Crystal, Theory, Remark, Result
single gold atom on the (0001) face of zinc, RPBE, the same calculation in r2SCAN+rVV10 missed its lab check on barriers, activation energy for adatom hopping along the easiest direction 0.114 eV; activation energy for adatom exchange with a surface atom 0.569 eV
isolated Pd atom on 2×1-reconstructed Ge(100) with each dimer atom capped by one H, r²SCAN+rVV10, "this method missed its lab check on barriers; the adatom is metastable, as it's lower once it enters or rearranges the surface; it may sink or react before it hops", "activation energy for adatom hopping along the easiest direction 0.621 eV; activation energy for surface diffusion by hopping, second-lowest-barrier direction 0.814 eV"
a single Cr adatom on bare monoclinic ZrO2(-111), DFT-PBEsol, the same calculation in r2SCAN+rVV10 missed its lab check on barriers; assumes that the spin changes freely along the path, activation energy for adatom hopping along the easiest direction 1.197 eV
lone Hf adatom on Ti-terminated TiN(111) with nothing else adsorbed, rev-vdW-DF2, the same calculation in r2SCAN+rVV10 missed its lab check on barriers; the search for paths was incomplete; the program warned about an electronic state, activation energy for adatom hopping along the easiest direction 0.148 eV
isolated platinum adatom on the (111) surface of nickel subjected to 1.5% tensile biaxial strain, r²SCAN+rVV10, "not checked against measurements; the adatom is metastable, as it's lower once it enters or rearranges the surface", activation energy for adatom hopping along the easiest direction 0.121 eV
"isolated Sn atom on pristine W2N(001) (tetragonal, prototype β-Mo2N)", rev-vdW-DF2, "the same calculation in r2SCAN+rVV10 missed its lab check on barriers; the surface is metastable, as it has a lower form", activation energy for adatom hopping along the easiest direction 1.191 eV
single silicon atom on the (100) face of silver, r²SCAN+rVV10, this method missed its lab check on barriers, activation energy for adatom hopping along the easiest direction 0.919 eV; activation energy for adatom exchange with a surface atom 0.447 eV
"single Ag adatom on θ-TaN(0001), with a full layer of NH in the places of the next N", rev-vdW-DF2, the same calculation in r2SCAN+rVV10 missed its lab check on barriers; an idealized termination, activation energy for adatom hopping along the easiest direction 0.017 eV